First-principles data

Compound & Symmetry & Case & Theory & Seebeck coefficient at 600 K and a carrier concentration of 1e+18 cm⁻³ [μV K⁻¹] & Seebeck coefficient at 600 K and a carrier concentration of 1e+19 cm⁻³ [μV K⁻¹] & Seebeck coefficient at 600 K and a carrier concentration of 1e+20 cm⁻³ [μV K⁻¹] & Seebeck coefficient at 600 K and a carrier concentration of 1e+21 cm⁻³ [μV K⁻¹] \\
\hline
rhombohedral BaZn$_{3}$V$_{2}$O$_{8}$(OH)$_{2}$ & No. 166 & electron transport & HSE06 + spin-orbit coupling & -766 & -567 & -369 & -170 \\